Computed values

4H-silicon carbide, complex of a vanadium atom occupying a Si lattice site and a P atom occupying a C lattice site, 4H polytype, charge +1, spin 1/2, on the quasi-cubic site of C and the quasi-cubic site of Si, about Cs symmetry, nucleus: P with 3 Si at 2.17 Å and 1 V at 2.31 Å, part of the defect, 2.31 Å from the atom with the most spin / PBEsol on HSE06 geometries (remark: the isotropic part lacks core polarization; in a test radical the isotropic part was over 25% off the all-electron value) / isotropic ³¹P hyperfine coupling a: -62.3 MHz / axial ³¹P hyperfine coupling b (A∥ = a + 2b): -1.65 MHz
CH2OH adsorbed on Ru(0001) precovered with 1.9 chd per nm², 1.59 nm² cell, chd: 1,3-cyclohexadiene / RPBE//rev-vdW-DF2 (remark: the same calculation in rev-vdW-DF2 missed its lab check on clean surfaces; the clean surface's cell may differ in width) / change in adsorption energy from the clean surface (positive if weaker): 0.24 eV